Simulation summary

Fe2Co3Sb (P-3m1); DFT-r2SCAN; largest atomic moment 3.19 μB; magnetisation 1.72 T; size of the spin polarisation at Fermi level 61 %; lead of parallel spins over the best other order 34 meV per magnetic atom
Ba5CuC2O2 (C2/m); DFT-r2SCAN (remark: the magnetic order is undecided); largest atomic moment 0.03 μB; magnetisation 0.00 T; size of the spin polarisation at Fermi level 0.00 %
Fe3TcO6 (R32); r2SCAN+U; largest atomic moment 3.88 μB; magnetisation 0.00 T; lead of parallel spins over the best other order -216 meV per magnetic atom
Ba2CrMnRu2H12 (Pc); r2SCANh (remark: the magnetic order is undecided); largest atomic moment 3.80 μB; magnetisation 0.00 T; lead of parallel spins over the best other order -28 meV per magnetic atom
LaYRhAl4Si2 (P4/nmm); DFT-r2SCAN; largest atomic moment 0.14 μB; magnetisation 0.03 T; size of the spin polarisation at Fermi level 2 %; lead of parallel spins over the best other order 32 meV per magnetic atom
CoIrO3 (Pmn2_1); r2SCAN+U; largest atomic moment 2.44 μB; magnetisation 0.00 T; size of the spin polarisation at Fermi level 0.00 %; lead of parallel spins over the best other order -81 meV per magnetic atom
VMn2 (P-3m1); DFT-r2SCAN; largest atomic moment 3.43 μB; magnetisation 0.26 T; size of the spin polarisation at Fermi level 33 %
Cs2RhO3 (Immm); DFT-r2SCAN (remark: the magnetic order is undecided); largest atomic moment 0.81 μB; magnetisation 0.00 T; size of the spin polarisation at Fermi level 0.00 %; lead of parallel spins over the best other order -3 meV per magnetic atom